DFT results

RbCl2F in P4/mmm, #123 / PET-MAD-S 1.6 (machine-learned potential) (remark: without LO-TO splitting) / highest-frequency Γ mode without LO–TO splitting: 470 cm^-1
Y2CuZnP2O2 in P-4m2, #115 / r²SCAN (remark: without LO-TO splitting) / highest-frequency Γ mode without LO–TO splitting: 548 cm^-1
Ba2PtO4 in Pbam, #55 / SevenNet-l3i5 (machine-learned potential) (remark: without LO-TO splitting) / highest-frequency Γ mode without LO–TO splitting: 514 cm^-1
Ir2CuZn in P4mm, #99, +0.75% uniaxial strain along [100] / PBEsol (remark: without LO-TO splitting) / highest-frequency Γ mode without LO–TO splitting: 229 cm^-1
VHfWC3 in P-3m1, #164 / PET-OMAD-S (machine-learned potential) (remark: without LO-TO splitting) / highest-frequency Γ mode without LO–TO splitting: 702 cm^-1
TiMoS4 in R3m, on the lattice of ZrMoS4 / r2SCAN+D3(BJ) (remark: without LO-TO splitting) / highest-frequency Γ mode without LO–TO splitting: 428 cm^-1
Ti2Sn3S10 in P-3m1, #164, on the lattice of Hf2Sn3S10 / r2SCAN+D3(BJ) (remark: without LO-TO splitting) / highest-frequency Γ mode without LO–TO splitting: 364 cm^-1
InScCu2O2Te2 in P4mm, #99 / PBEsol (remark: without LO-TO splitting) / highest-frequency Γ mode without LO–TO splitting: 498 cm^-1